DFT results

formula, symmetry, case, method, average volume per atom [A^3/atom]
rhombohedral Sr₆Ca₂N₄Se, No. 160, biaxially strained by +1.6% in the (0001) plane, PET-MAD-S 1.6 (machine-learned potential), 27.1
monoclinic Pd₅Al, No. 12, -, HISS, 14.6
Cd3HgTl4Cl4, I-42m, -1.2% biaxial strain in the (001) plane, DFT-r2SCAN, 29.3
LaBi2O4Cl, P4/mmm, -, DFT-HSE06, 17.8